DFT results

1. Ta$_4$N$_3$ (space group I4/mmm), F hopping between interstitial positions, F pushing N off its site, fastest, nearly isotropic direction, partial pressures of HF and H$_2$ both 1 bar, treated as dilute with compound formation neglected: r²SCAN+rVV10 + harmonic transition-state theory on rescaled r²SCAN geometries and vibrations (remark: not checked against measurements) log₁₀ of the permeability Φ (atoms m⁻¹ s⁻¹) at 100 °C -54.0, log₁₀ of the permeability Φ (atoms m⁻¹ s⁻¹) at 400 °C -22.0, log₁₀ of the permeability Φ (atoms m⁻¹ s⁻¹) at 800 °C -7.1
2. Cu (space group Fm-3m), Br migration by the interstitial mechanism, on the way Br takes a site of Cu and pushes that atom out, under 1 bar each of HBr and H2, as if the solution stayed dilute and no compound formed: PBEsol + harmonic transition-state theory on rescaled r²SCAN geometries and vibrations (remark: not checked against measurements; the small cell strains the interstitial, raising its energy; the small cell strains the saddle, raising its energy; one saddle of the network is mostly a move of host atoms, with an assumed prefactor; one hop wasn't confirmed by a DFT saddle, so a barrier may be higher) log₁₀ of the permeability Φ (atoms m⁻¹ s⁻¹) at 100 °C -66.9, log₁₀ of the permeability Φ (atoms m⁻¹ s⁻¹) at 400 °C -29.2, log₁₀ of the permeability Φ (atoms m⁻¹ s⁻¹) at 800 °C -11.7
3. NbN (space group P$\bar{6}$m2), O hopping between interstitial positions, ∥ [001] (fastest axis), P_H$_2$O = P_H$_2$ = 1 bar, dilute behavior assumed, formation of compound phases excluded: r²SCAN + harmonic transition-state theory (remark: not checked against measurements; a lower path may have been missed) log₁₀ of the permeability Φ (atoms m⁻¹ s⁻¹) at 100 °C -59.5, log₁₀ of the permeability Φ (atoms m⁻¹ s⁻¹) at 400 °C -24.0, log₁₀ of the permeability Φ (atoms m⁻¹ s⁻¹) at 800 °C -7.3
4. NiSi (space group Pnma), O hopping between interstitial positions, ∥ [010] (fastest axis), P_H$_2$O = P_H$_2$ = 1 bar, dilute behavior assumed, formation of compound phases excluded: r²SCAN+rVV10 + harmonic transition-state theory on rescaled r²SCAN geometries and vibrations (remark: not checked against measurements) log₁₀ of the permeability Φ (atoms m⁻¹ s⁻¹) at 100 °C -17.1, log₁₀ of the permeability Φ (atoms m⁻¹ s⁻¹) at 400 °C -0.5, log₁₀ of the permeability Φ (atoms m⁻¹ s⁻¹) at 800 °C 7.3
5. MoP (space group P-6m2), F migration by the interstitial mechanism, in the fastest direction, along [001], under 1 bar of F2, as if the solution stayed dilute and no compound formed: r²SCAN + harmonic transition-state theory (remark: not checked against measurements) log₁₀ of the permeability Φ (atoms m⁻¹ s⁻¹) at 100 °C -25.4, log₁₀ of the permeability Φ (atoms m⁻¹ s⁻¹) at 400 °C -5.8, log₁₀ of the permeability Φ (atoms m⁻¹ s⁻¹) at 800 °C 3.3
6. HfB$_2$ (space group P6/mmm), F hopping between interstitial positions, fastest diffusion direction, in the (001) plane, p(HF) = p(H$_2$) = 1 bar, assuming a dilute solution and no compound formation: r²SCAN + harmonic transition-state theory (remark: not checked against measurements) log₁₀ of the permeability Φ (atoms m⁻¹ s⁻¹) at 100 °C -81.1, log₁₀ of the permeability Φ (atoms m⁻¹ s⁻¹) at 400 °C -37.1, log₁₀ of the permeability Φ (atoms m⁻¹ s⁻¹) at 800 °C -16.6
7. IrO$_2$ (space group P4$_2$/mnm), He hopping between interstitial positions, in a 1 bar helium atmosphere, along [001] where transport is fastest, solute assumed to remain dilute and form no compounds: r²SCAN + harmonic transition-state theory (remark: not checked against measurements; rough, as the barrier is comparable to kT) log₁₀ of the permeability Φ (atoms m⁻¹ s⁻¹) at 100 °C -13.9, log₁₀ of the permeability Φ (atoms m⁻¹ s⁻¹) at 400 °C -0.7, log₁₀ of the permeability Φ (atoms m⁻¹ s⁻¹) at 800 °C 5.5
8. Co (space group Fm-3m), Br migration by the interstitial mechanism, ferromagnetic, on the way Br takes a site of Co and pushes that atom out, under 1 bar each of HBr and H2, as if the solution stayed dilute and no compound formed: RPBE + harmonic transition-state theory (remark: not checked against measurements; the small cell strains the interstitial, raising its energy; the small cell strains the saddle, raising its energy; one saddle of the network is mostly a move of host atoms, with an assumed prefactor) log₁₀ of the permeability Φ (atoms m⁻¹ s⁻¹) at 100 °C -80.4, log₁₀ of the permeability Φ (atoms m⁻¹ s⁻¹) at 400 °C -36.4, log₁₀ of the permeability Φ (atoms m⁻¹ s⁻¹) at 800 °C -15.9
9. Ni$_2$Al$_3$ (space group P$\bar{3}$m1), Cl hopping between interstitial positions, fastest direction, in the (001) plane, at 1 bar Cl$_2$, assuming a dilute solution and no compound formation: PBEsol + harmonic transition-state theory on rescaled r²SCAN geometries and vibrations (remark: not checked against measurements; the lowest interstitial has a host atom off its site, which may take a high barrier to reach; in the undisturbed crystal it would dissolve less, bind to vacancies much more strongly and perhaps move faster; one hop wasn't confirmed by a DFT saddle, so a barrier may be higher; reaching this path from the most stable site may cost more) log₁₀ of the permeability Φ (atoms m⁻¹ s⁻¹) at 100 °C -16.9, log₁₀ of the permeability Φ (atoms m⁻¹ s⁻¹) at 400 °C -1.4, log₁₀ of the permeability Φ (atoms m⁻¹ s⁻¹) at 800 °C 5.9
10. TaN (space group P$\bar{6}$2m), B hopping between interstitial positions, kick-out configuration with B in place of N at the energy minimum, transport along the fastest axis [001], B$_2$H$_6$/H$_2$ atmosphere with 1 bar of each gas, hypothetical dilute solution with no compound forming: r²SCAN+rVV10 + harmonic transition-state theory on rescaled r²SCAN geometries and vibrations (remark: not checked against measurements; one saddle of the network is mostly a move of host atoms, with an assumed prefactor) log₁₀ of the permeability Φ (atoms m⁻¹ s⁻¹) at 100 °C -59.7, log₁₀ of the permeability Φ (atoms m⁻¹ s⁻¹) at 400 °C -20.5, log₁₀ of the permeability Φ (atoms m⁻¹ s⁻¹) at 800 °C -2.2
11. VN (space group P$\bar{6}$m2), F hopping between interstitial positions, F pushing N off its site, fastest, nearly isotropic direction, partial pressures of HF and H$_2$ both 1 bar, treated as dilute with compound formation neglected: r²SCAN+rVV10 + harmonic transition-state theory on rescaled r²SCAN geometries and vibrations (remark: not checked against measurements; a lower path may have been missed) log₁₀ of the permeability Φ (atoms m⁻¹ s⁻¹) at 100 °C -100.3, log₁₀ of the permeability Φ (atoms m⁻¹ s⁻¹) at 400 °C -47.6, log₁₀ of the permeability Φ (atoms m⁻¹ s⁻¹) at 800 °C -23.1
12. TiSi (space group Pnma), I hopping between interstitial positions, kick-out configuration with I in place of Si at the energy minimum, transport along the fastest axis [100], HI/H$_2$ atmosphere with 1 bar of each gas, hypothetical dilute solution with no compound forming: PBEsol + harmonic transition-state theory on rescaled r²SCAN geometries and vibrations (remark: not checked against measurements; the lowest interstitial has a host atom off its site, which may take a high barrier to reach; in the undisturbed crystal it would dissolve less, bind to vacancies much more strongly and perhaps move faster; the small cell strains the interstitial, raising its energy; the small cell strains the saddle, raising its energy; one saddle of the network is mostly a move of host atoms, with an assumed prefactor) log₁₀ of the permeability Φ (atoms m⁻¹ s⁻¹) at 100 °C -112.6, log₁₀ of the permeability Φ (atoms m⁻¹ s⁻¹) at 400 °C -54.8, log₁₀ of the permeability Φ (atoms m⁻¹ s⁻¹) at 800 °C -28.0
13. W2C (space group P-31m), N migration by the interstitial mechanism, at rest N takes a site of C and pushes that atom out, in the fastest direction, within the (001) plane, under 1 bar each of NH3 and H2, as if the solution stayed dilute and no compound formed: RPBE + harmonic transition-state theory on rescaled r²SCAN geometries and vibrations (remark: not checked against measurements; the lowest interstitial has a host atom off its site, which may take a high barrier to reach; in the undisturbed crystal it would dissolve less, bind to vacancies more strongly and perhaps move faster; one saddle of the network is mostly a move of host atoms, with an assumed prefactor; reaching this path from the most stable site may cost more) log₁₀ of the permeability Φ (atoms m⁻¹ s⁻¹) at 100 °C -16.4, log₁₀ of the permeability Φ (atoms m⁻¹ s⁻¹) at 400 °C 1.1, log₁₀ of the permeability Φ (atoms m⁻¹ s⁻¹) at 800 °C 9.4
14. Mo$_2$C (space group Pbcn), Cl hopping between interstitial positions, ∥ [001] (fastest axis), P_HCl = P_H$_2$ = 1 bar, dilute behavior assumed, formation of compound phases excluded: RPBE + harmonic transition-state theory on rescaled r²SCAN geometries and vibrations (remark: not checked against measurements; the lowest interstitial has a host atom off its site, which may take a high barrier to reach; in the undisturbed crystal it would dissolve less, bind to vacancies more strongly and perhaps move faster; the small cell strains the saddle, raising its energy; one saddle of the network is mostly a move of host atoms, with an assumed prefactor; reaching this path from the most stable site may cost more) log₁₀ of the permeability Φ (atoms m⁻¹ s⁻¹) at 100 °C -76.6, log₁₀ of the permeability Φ (atoms m⁻¹ s⁻¹) at 400 °C -35.1, log₁₀ of the permeability Φ (atoms m⁻¹ s⁻¹) at 800 °C -15.8
15. Nb$_4$N$_3$ (space group I4/mmm), Cl hopping between interstitial positions, chlorine substitutes for and ejects a lattice nitrogen atom during migration, along [001], where diffusion is fastest, exposed to HCl and H$_2$ at 1 bar each, hypothetical dilute solid solution with no compound formed: r²SCAN+rVV10 + harmonic transition-state theory on rescaled r²SCAN geometries and vibrations (remark: not checked against measurements; the small cell strains the saddle, raising its energy; a lower path may have been missed) log₁₀ of the permeability Φ (atoms m⁻¹ s⁻¹) at 100 °C -84.0, log₁₀ of the permeability Φ (atoms m⁻¹ s⁻¹) at 400 °C -38.8, log₁₀ of the permeability Φ (atoms m⁻¹ s⁻¹) at 800 °C -17.8
16. MoN (space group Pnma), Cl hopping between interstitial positions, kick-out configuration with Cl in place of N at the energy minimum, transport along the fastest axis [010], HCl/H$_2$ atmosphere with 1 bar of each gas, hypothetical dilute solution with no compound forming: r²SCAN + harmonic transition-state theory (remark: not checked against measurements; the defect's cell may have distorted, which slightly raises its energy; the small cell strains the interstitial, raising its energy; the small cell strains the saddle, raising its energy; an unconverged hop may be higher; a lower path may have been missed) log₁₀ of the permeability Φ (atoms m⁻¹ s⁻¹) at 100 °C -141.1, log₁₀ of the permeability Φ (atoms m⁻¹ s⁻¹) at 400 °C -70.8, log₁₀ of the permeability Φ (atoms m⁻¹ s⁻¹) at 800 °C -38.1
17. Ta (space group Im$\bar{3}$m), N hopping between interstitial positions, at 1 bar N$_2$, assuming a dilute solution and no compound formation: RPBE + harmonic transition-state theory on rescaled r²SCAN geometries and vibrations (remark: the same calculation in r2SCAN missed its lab check on diffusivities; beyond the dilute limit, so only a formal value) log₁₀ of the permeability Φ (atoms m⁻¹ s⁻¹) at 100 °C 29.2, log₁₀ of the permeability Φ (atoms m⁻¹ s⁻¹) at 400 °C 24.2, log₁₀ of the permeability Φ (atoms m⁻¹ s⁻¹) at 800 °C 22.0
18. TiC (space group Fm$\bar{3}$m), F hopping between interstitial positions, ground state F on a C site with the C atom pushed out, 1 bar F$_2$, dilute limit, no compound formation: RPBE + harmonic transition-state theory on rescaled r²SCAN geometries and vibrations (remark: not checked against measurements; one saddle of the network is mostly a move of host atoms, with an assumed prefactor; a lower path may have been missed; beyond the dilute limit, so only a formal value) log₁₀ of the permeability Φ (atoms m⁻¹ s⁻¹) at 100 °C -27.4, log₁₀ of the permeability Φ (atoms m⁻¹ s⁻¹) at 400 °C -6.6, log₁₀ of the permeability Φ (atoms m⁻¹ s⁻¹) at 800 °C 3.0
19. Ni$_3$Al (space group Pm$\bar{3}$m), N hopping between interstitial positions, at 1 bar N$_2$, assuming a dilute solution and no compound formation: PBEsol + harmonic transition-state theory on rescaled r²SCAN geometries and vibrations (remark: not checked against measurements; run without spin, though r2SCAN would give the crystal moments; beyond the dilute limit, so only a formal value) log₁₀ of the permeability Φ (atoms m⁻¹ s⁻¹) at 100 °C -6.5, log₁₀ of the permeability Φ (atoms m⁻¹ s⁻¹) at 400 °C 4.6
20. ZrSi2 (space group Cmcm), F migration by the interstitial mechanism, in the fastest direction, along [100], under 1 bar of F2, as if the solution stayed dilute and no compound formed: r²SCAN + harmonic transition-state theory (remark: not checked against measurements; beyond the dilute limit, so only a formal value) log₁₀ of the permeability Φ (atoms m⁻¹ s⁻¹) at 100 °C 21.9, log₁₀ of the permeability Φ (atoms m⁻¹ s⁻¹) at 400 °C 20.3, log₁₀ of the permeability Φ (atoms m⁻¹ s⁻¹) at 800 °C 19.6
21. NbB$_2$ (space group P6/mmm), O hopping between interstitial positions, fastest diffusion direction, in the (001) plane, p(H$_2$O) = p(H$_2$) = 1 bar, assuming a dilute solution and no compound formation: r²SCAN + harmonic transition-state theory (remark: not checked against measurements; the real crystal is probably full of vacancies, unlike this ideal one) log₁₀ of the permeability Φ (atoms m⁻¹ s⁻¹) at 100 °C -46.9, log₁₀ of the permeability Φ (atoms m⁻¹ s⁻¹) at 400 °C -17.1, log₁₀ of the permeability Φ (atoms m⁻¹ s⁻¹) at 800 °C -3.2
22. TaSi2 (space group P6222), S migration by the interstitial mechanism, at rest S takes a site of Si and pushes that atom out, in the fastest direction, along [001], under 1 bar each of H2S and H2, as if the solution stayed dilute and no compound formed: r²SCAN+rVV10 + harmonic transition-state theory on rescaled r²SCAN geometries and vibrations (remark: not checked against measurements; one saddle of the network is mostly a move of host atoms, with an assumed prefactor; reaching this path from the most stable site may cost more) log₁₀ of the permeability Φ (atoms m⁻¹ s⁻¹) at 100 °C -61.5, log₁₀ of the permeability Φ (atoms m⁻¹ s⁻¹) at 400 °C -25.5, log₁₀ of the permeability Φ (atoms m⁻¹ s⁻¹) at 800 °C -8.7